First-principles data

Formula	Symmetry	Method	Ionisation potential of the most stable crystal face from one-shot GW [eV]	Electron affinity from one-shot GW [eV]
Mg₃ZnTe₄ (110) surface	P4̄3m, #215	band alignment in G0W0 (on r2SCAN's bands)	6.98	3.50